DFT results

crystal, case, method, remark, charge state of lowest formation energy over the whole Si band gap [e]
HfO2/SiO2 on Si(110), "Si dangling bond (backed by three Si, a centre of the Pb family) with added F near the interface, 0.6 Å into the Si from interface 4, the lower (110) face of Si against SiO2", HISS, one site in one model; shallow levels aren't counted; a lower structure may be missing, 0.00